Simulation summary

silicon-doped Pca2_1 ZrO2 (6.25% of cation sites) with the dopants filling neighbouring cation planes perpendicular to the polar c axis successively, Zr30Si2O64 supercell, zero stress | DFT-HSE06 (remark: not checked against measurements) | a-axis lattice constant 5.315 Å | b lattice parameter 5.033 Å | c 5.067 Å
IGZO (P2/m), Se(O) defect, Ga and Zn ordered in rows, charge +3, spin 1/2, on the O site with 1 Ga and 3 In at a mean 2.15 Å, about C1 symmetry, nucleus: O with 1 Zn at 2.00 Å, 2 In at 2.18 to 2.19 Å and 1 Se at 2.28 Å, 2.28 Å from the atom with the most spin | DD-PBE0 on HSE06 geometries (remark: this charge is never the stable one) | isotropic ¹⁷O hyperfine constant A_iso -112 MHz | anisotropic part b of the ¹⁷O hyperfine interaction (A∥ = a_iso + 2b) -52.3 MHz | ¹⁷O quadrupole coupling constant -4.63 MHz | integrated spin magnetization in the atom's Voronoi volume 0.325 electrons
4H-silicon carbide, Mo(i) defect, μ_tot(q = +3) = 3 μB, μ_tot(q = +2) = 2 μB | DD-r2SCAN + one-dimensional multiphonon theory with HSE06 coupling (remark: the spin is unsure; the repulsion is overstated; such values missed their lab check badly, and real capture can be far faster) | direct nonradiative multiphonon hole capture cross section at T = 300 K, initial charge state +2 1.3e-20 cm²
12.5 cat.% La-doped monoclinic (P21/c) ZrO2 with charge-compensating vacancies on 3.12% of the oxygen sites and the dopants filling consecutive cation planes perpendicular to the c axis of the polar phase, Zr28La4O62 supercell, zero stress | DFT-PBEsol (remark: not checked against measurements) | shortest cell edge in the pseudocubic setting 5.176 Å | intermediate-length cell edge in the pseudocubic setting 5.255 Å | longest cell edge in the pseudocubic setting 5.344 Å
isolated neutral S–Cd atom pair, lowest electronic state found, unrestricted calculation | scalar-relativistic r2SCAN | expectation value of S² at a separation of 2 Å 0.00 | expectation value of S² at a separation of 2.2 Å 0.00
HfGeTe (P4/nmm), relaxed using the r2SCAN functional | DFT-HSE06 | product of bulk resistivity and electron mean free path for current along a, with constant mean free path 21.1 ×10⁻¹⁶ Ω m² | (ρ₀λ)_c, constant mean free path 259 ×10⁻¹⁶ Ω m² | ρλ (constant λ, from direction-averaged σ) 30.5 ×10⁻¹⁶ Ω m²
adsorbed CH2CNH on Si-terminated TaSi2(10-12) | RPBE//rev-vdW-DF2 (remark: the same calculation in rev-vdW-DF2 missed its lab check) | adsorption energy ΔE_ads (exothermic negative) -1.44 eV | ΔE_f (vs. CH4(g), NH3(g), H2(g)) 2.99 eV
gaseous SiCl3(dmae)⁻, doublet, anion of: trichloro(2-dimethylaminoethoxy)silane | ωB97X-D3(BJ) | vibrational zero-point energy 4.082 eV
dissociation of adsorbed RuF into adsorbed Ru and F on Ru(0001) with 23.6 preadsorbed B atoms per nm², A = 1.02 nm² | rev-vdW-DF2 (remark: this method missed its lab check on clean surfaces' barriers; the surface itself rearranges; the layer rearranges into a lower form than its reference; the layer has a lower arrangement that the search missed; the search may have missed a lower arrangement of the layer; only an estimate, as no saddle converged; the top lies below the separated reactants or products) | reverse activation barrier from the separately adsorbed products 0.55 eV
dissociation of adsorbed CH3N(CH3)CH2CHN(CH3)CH3 into adsorbed CH3N(CH3)CH2CN(CH3)CH3 and H on the Al/Ni-terminated NiAl(110) surface | rev-vdW-DF2 | C–H distance in the transition state, breaking bond 1.69 Å | modulus of the imaginary harmonic frequency of the transition structure on a rigid slab 821 1/cm | transition-state net Bader charge of the adsorbate -1.15 e | zero-point energy correction to the forward activation energy -0.16 eV
isolated neutral Cr–Br atom pair, lowest state found, E(AB) − E(A) − E(B) | scalar-relativistic Hartree-Fock (remark: not checked against measurements) | pair potential V(r) at r = 0.6 Å 790.9 eV | pair potential V(r) at r = 0.7 Å 482.7 eV | pair potential V(r) at r = 0.8 Å 301.3 eV | pair potential V(r) at r = 0.9 Å 189.6 eV | pair potential V(r) at r = 1 Å 121.0 eV | pair potential V(r) at r = 1.1 Å 78.55 eV
amorphous Ta2O5 slab with a surface OH density of 4.7 nm⁻² after a single ligand exchange between Ru(EtCp)2 and O-H* giving O-Ru(EtCp)* and HEtCp, H2 adsorbed, supercell area of 1.27 nm² | r2SCAN+rVV10 (remark: one patch of a glass that a learned potential made; the adsorbed molecule has a nearly broken bond; the slab has a lower form) | minimum interatomic distance between H of the adsorbed molecule and Ru of the substrate surface 1.69 Å | largest adsorption-induced H–H bond stretch in the molecule 23 % | net charge of the adsorbed molecule by Bader charge analysis -0.07 e
reaction NbH(Cp)* → NbH* + (Cp)* on Si-terminated NbSi2(10-12) | harmonic transition-state theory on RPBE//rev-vdW-DF2 (remark: no saddle, and the path may rise further) | log10 k_fwd (s⁻¹) at 200 °C -17.0 | log10 k_fwd (s⁻¹) at 300 °C -11.9 | log10 k_fwd (s⁻¹) at 400 °C -8.2
isolated neutral I–Ba atom pair, lowest state found, a positive value means Ba is the positive end of the dipole | scalar-relativistic r2SCAN | dipole moment at a separation of 1.4 Å 0.41 D | dipole moment at a separation of 1.5 Å 0.75 D | dipole moment at a separation of 1.6 Å 0.86 D | dipole moment at a separation of 1.8 Å 0.94 D | dipole moment at a separation of 2 Å 2.17 D | dipole moment at a separation of 2.2 Å 2.89 D
rutile TiO2 with 1 Ti replaced by Y and 1 O by F in a supercell of 16 formula units, minimum-energy configuration among those examined, no residual stress, sp. gr. Cm | r2SCAN+rVV10 (remark: not checked against measurements; the rutile cell can't hold a distortion that may lower it) | effective coordination number (ECoN) of Y 5.9 | greatest distance of any Y atom from its ideal site 0.26 Å | greatest distance of any O atom from its ideal site 0.34 Å | greatest distance of any F atom from its ideal site 0.12 Å
non-crystalline Si4O5N2, reaction Si-O + NH3 → Si-NH2 + H-O of one molecule with one Si-O bond, attack on Si bonded to 3 O and 1 N, cleaving one typical 1.62 Å bond to O that bridges 2 Si at 124° | transition-state theory on r2SCAN+rVV10 (remark: not checked against measurements; a learned potential made the glass; the attacked bond doesn't fully break; no tunnelling or back reaction) | log10(A/s⁻¹) at 900 °C (ZPE term included in A) 11.3